Computed values

HSE06 predicts that a C atom (bonded to 1 C at 1.31 Å and 2 Si at 1.85 Å; bonded to the added C; 3.3 Å into the 4H-SiC from the interface at the Si face (0001) of 4H-SiC) at interstitial C (charge +1; spin moment 1 μB; 4.3 Å into the 4H-SiC from the interface at the Si face (0001) of 4H-SiC) in a stack of SiO2/4H-SiC (polar faces) (remark: one small model of the interface) has an intrinsic-atomic-orbital (IAO) charge of C (ground state) of -0.36 e.